Pb₂SeTe (P4/mmm) by DFT-PBE (remark: doubtful: the gap is so narrow that the bands may be inverted) -> electron band mass 0.13 m_0
CsCd4P3 (R-3m) by DFT-PBEsol -> atomic volume 25.3 A^3/atom
VMoN₂ (P-6m2) by TPSS -> mean density of states in a window of roughly ±0.2 eV centred on EF 0.612 states/eV per atom
Pt₃NiGe₂Si₂ (Pm), [010], [100] shear strain component = +4.5% by DFT-r2SCAN -> mean density of states in a window of roughly ±0.2 eV centred on EF 0.266 states/eV per atom